Calculated properties

With DFT-HSE06, we obtain for TiS (space group P63/mmc) (remark: without LO-TO splitting) a highest optical phonon frequency at Γ of 355 1/cm.
Calculations on tetragonal Ga4BP5 (space group I-4, #82) (cell parameters taken from Ga4BAs5) with HISS yield a calculated minimum direct band gap of 2.842 eV.
With SevenNet-0 (machine-learned potential), we obtain for Co2NiSi3P6 (space group C2) (+1.2% biaxial strain in the (010) plane) (remark: doubtful: it relaxed to a cell whose proportions differ from the given one's by over 8%) a strain energy of 1.929 meV/atom and a mean in-plane stress σ∥ (positive = tensile) of 1.635 GPa.
Calculations on orthorhombic Pt3K2Se4 (space group Fmmm, #69) with DFT-r2SCAN yield a formation energy per atom of -0.8 eV per atom.
With DFT-r2SCAN, we obtain for orthorhombic Al2ScB2N5 (space group Imm2, #44) (cell parameters taken from GaAl2B2N5) (remark: without LO-TO splitting) a highest optical phonon frequency at Γ of 993 1/cm.
Calculations on tetragonal CuMgBaAs2 (space group I-4m2, #119) with DFT-PBEsol yield a single-crystal elastic constant C33 of 58.03 GPa, a single-crystal elastic constant C44 of 33.12 GPa, a polarization-averaged intraband plasma energy of 3.424 eV, a ħω_p,ab of 3.180 eV, a Drude ħω_p (c-axis component) of 3.867 eV and a ρ0λ averaged over transport directions of 21.24 10⁻¹⁶ Ω m².
With DFT-PBEsol, we obtain for hexagonal SnZr6Ag (space group P-6m2, #187) a bulk elastic modulus of 109 GPa.
With DFT-PBEsol, we obtain for K2CdThTe4 (space group P2/m) (remark: doubtful) an average ε∞ of 7.513 and a zero-frequency electronic refractive index (directional average) of 2.741.
With DFT-r2SCAN, we obtain for CsK2Cu3As2 (space group R-3m) (at 2 GPa) an average volume per atom of 24 Å³/atom.
With LDA+U, we obtain for triclinic Sn2CdZnP3As (space group P1, #1) a calculated minimum direct band gap of 0.300 eV.
Calculations on Ti3Ta3C4N2 (space group P4mm) with PET-OMAD-S (machine-learned potential) (remark: without LO-TO splitting) yield a highest optical phonon frequency at Γ of 711 1/cm.
Calculations on hexagonal AlInPt2Cd4 (space group P-6m2, #187) with DFT (LDA) yield an average volume per atom of 19 Å³/atom.
With PET-OMat-S (machine-learned potential), we obtain for MgMnSn (space group P4/nmm) a lowest zone-center optical phonon frequency (negative if imaginary) of 78.15 1/cm.
Calculations on rhombohedral MnSiO3 (manganese metasilicate) (space group R-3, #148) ((0001) biaxial strain, ε = +0.8%) with DFT-r2SCAN yield a calculated minimum direct band gap of 3.630 eV.
With PET-OMAD-S (machine-learned potential), we obtain for ScPdIn5 (space group P4/mmm) an average volume per atom of 22 Å³/atom.
With HISS, we obtain for trigonal TiW2SiC4 (space group P3m1, #156) ((0001) biaxial strain, ε = +1%) a calculated energy band gap of 0.0 eV.
Calculations on rhombohedral NaGeCl3 (space group R3c, #161) ((0001) biaxial strain, ε = +0.75%) with DFT-HSE06 yield a calculated minimum direct band gap of 4.893 eV.
With DFT-r2SCAN, we obtain for hexagonal GaNiO3 (space group P63/mmc, #194) an average volume per atom of 10 Å³/atom.
With AM05, we obtain for α-Ti (space group P63/mmc) (+2.4% biaxial strain in the (10-10) plane, other dimensions held) a lowest zone-center optical phonon frequency (negative if imaginary) of 126.0 1/cm.
With DFT-PBEsol, we obtain for cubic CdSr2H6 (space group Fm-3m, #225) a lowest zone-center optical phonon frequency (negative if imaginary) of -174.3 1/cm and a birefringence (ne − no) of 0.000.
With DFT-r2SCAN, we obtain for monoclinic Sc6AsP2Se3 (space group C2/m, #12) an electronic density of states near the Fermi level (within about 0.4 eV) of 0.395 states/eV per atom, a highest Γ-point phonon frequency of the simulation cell of 304.5 1/cm and a ΔE_mix vs. P4/mmm Sc2AsSe and P4/mmm Sc2PSe of -1.043 meV/atom.
With DFT-HSE06, we obtain for rhombohedral Ge2MnSe4 (space group R-3m, #166) (under 1 GPa) a net spin moment of 0.5 μB per atom.
With PET-OMAD-S+D3(BJ) (machine-learned potential), we obtain for triclinic HgMgSi2As3P (space group P1, #1) an average volume per atom of 22 Å³/atom.
Calculations on rhombohedral SnAcMgBr (space group R-3m, #166) with vdW-DF2 (remark: without LO-TO splitting) yield a highest optical phonon frequency at Γ of 221 1/cm.